## alpha-Ga<sub>2</sub>O<sub>3</sub>(0001) surface in R-3c, No. 167, 9.0 Å thick film
MACE-MPA-0 (machine-learned potential) results
surface energy: 0.98 J/m2

## tetragonal W<sub>5</sub>Ir<sub>4</sub>Ni(101) surface in P4/mmm, No. 123, 10.8 Å thick film
r2SCAN results
surface energy: 3.39 J/m2

## orthorhombic TaMn<sub>2</sub>B<sub>4</sub>(010) surface in Immm, No. 71, 6.2 Å thick film
HSE06 results
remark: doubtful: it includes the strain energy of another functional's geometry
surface energy: 3.41 J/m2

## SrZrSe3 in Pnma, (010) surface, 3.9 Å film
HISS results
remark: doubtful: it includes the strain energy of another functional's geometry
surface energy: 0.36 J/m2

## trigonal Ta<sub>2</sub>W(11-20) surface in P-3m1, No. 164, 9.1 Å thick film
HSE06 results
remark: doubtful: it includes the strain energy of another functional's geometry
surface energy: 2.95 J/m2

## orthorhombic HfTi<sub>2</sub>O(100) surface in Cmmm, No. 65, 6.9 Å thick film
HSEsol+SOC results
remark: doubtful: it includes the strain energy of another functional's geometry
surface energy: 2.23 J/m2

## orthorhombic ZrPtSi<sub>2</sub>(001) surface in Cmcm, No. 63, 7.8 Å thick film
HISS results
remark: doubtful: it includes the strain energy of another functional's geometry
surface energy: 1.76 J/m2

## scheelite-type KRuO<sub>4</sub>(001) surface, 12.6 Å thick film
r2SCAN results
surface energy: 0.19 J/m2

## Ba2TiSe4 in I4/mmm, (100) surface, 12.3 Å film
optB88-vdW results
remark: doubtful: it includes the strain energy of another functional's geometry
surface energy: 0.55 J/m2

## tetragonal Ta<sub>2</sub>Cr(001) surface in I4/mmm, No. 139, 14.5 Å thick film
r2SCAN results
surface energy: 2.65 J/m2

## tetragonal Sr<sub>2</sub>As(100) surface in I4/mmm, No. 139, 4.8 Å thick film
r2SCAN results
surface energy: 0.31 J/m2

## orthorhombic TiPt(001) surface in Pnma, No. 62, 5.4 Å thick film
PET-OMAD-S (machine-learned potential) results
surface energy: 2.03 J/m2

## ZrAuIn in P-62m, (10-10) surface, 18.7 Å film
PET-OMat-S (machine-learned potential) results
surface energy: 1.31 J/m2

## tetragonal RuRh<sub>2</sub>Pt(100) surface in I-4m2, No. 119, 3.8 Å thick film
HSE06 results
remark: doubtful: it includes the strain energy of another functional's geometry
surface energy: 2.62 J/m2

## VMnCoSi in F-43m, (110) surface, 5.9 Å film
PET-OMat-S (machine-learned potential) results
surface energy: 2.20 J/m2

## 2H-YCuO<sub>2</sub>(11-20) surface, 5.3 Å thick film
SevenNet-0 (machine-learned potential) results
surface energy: 0.94 J/m2